Within PBEsol, a (110)-oriented surface of Hf₂ZrTi₂N₅ (#139) (film 8.8 angstroms in thickness) is found to have a surface formation energy of 1.59 J m-2.
Within PBE, In₄AsN₃ (#221) (remark: doubtful: it includes the strain energy of another functional's geometry) is found to have a formation energy referenced to the Fm-3m phases of InN and InAs of 377.0 meV/atom.
A sheet of NbO2 (P63/mmc) (2 layers) was studied in PBE, where its DOS within ~0.2 eV of EF equals 0.691 states/eV per atom.
Within PBEsol, the (110) surface of rock-salt SnSb (Fm-3m) (12.9 Å film) is found to have an average nearest-neighbor distance ⟨dNN⟩ of 2.941 angstrom, a slab thickness between the outermost nuclei of 10.78 angstrom and a minimum nearest-neighbour distance of 2.913 angstrom.